First-principles data

formula, space group, theory, elastic stiffness coefficient c33 [GPa], elastic stiffness coefficient c44 [GPa], Poisson's ratio (Hill), polycrystalline longitudinal sound velocity [km/s], transverse wave speed cT in a polycrystalline solid [km/s], θD^el [K]
Al4 Co2 Rh1 Ru1, "I4/mmm, no. 139", HSE06, 402.1, 142.2, 0.225, 7.386, 4.402, 631.0